Simulation summary

Calculations on Sn3PdRh2Mg3 in P-62m with DFT-r2SCAN yield an average QTAIM charge of Mg of 1.59 e, an average QTAIM charge of Rh of -1.22 e, an average QTAIM charge of Pd of -1.84 e and an average QTAIM charge of Sn of -0.16 e.
Calculations on Pa2AgLiO6 in R3 with DFT-r2SCAN yield an average QTAIM charge of Li of 0.91 e, an average QTAIM charge of Ag of 0.63 e, an average QTAIM charge of Pa of 2.98 e and an average QTAIM charge of O of -1.25 e.
Calculations on AuPd3Ba3 in C2/m with DFT-r2SCAN yield an average QTAIM charge of Ba of 1.22 e, an average QTAIM charge of Pd of -0.95 e and an average QTAIM charge of Au of -0.82 e.
Calculations on AgBi2NbO6 in P21/c with DFT-r2SCAN yield an average QTAIM charge of Ag of 0.63 e, an average QTAIM charge of Bi of 1.95 e, an average QTAIM charge of Nb of 2.87 e and an average QTAIM charge of O of -1.23 e.
With r2SCAN+rVV10, we obtain for TlS in R-3m an average QTAIM charge of Tl of 0.81 e and an average QTAIM charge of S of -0.81 e.
Calculations on RhCoZrSc in F-43m with DFT-r2SCAN yield an average QTAIM charge of Sc of 1.54 e, an average QTAIM charge of Zr of 1.48 e, an average QTAIM charge of Co of -1.06 e and an average QTAIM charge of Rh of -1.97 e.
Calculations on Cs3B12H12Cl in R-3m with DFT-r2SCAN yield an average QTAIM charge of Cs of 0.88 e, an average QTAIM charge of B of 0.50 e, an average QTAIM charge of H of -0.65 e and an average QTAIM charge of Cl of -0.86 e.
Calculations on K2PbP2O7 in P-1 with DFT-r2SCAN yield an average QTAIM charge of K of 0.88 e, an average QTAIM charge of Pb of 1.51 e, an average QTAIM charge of P of 3.84 e and an average QTAIM charge of O of -1.56 e.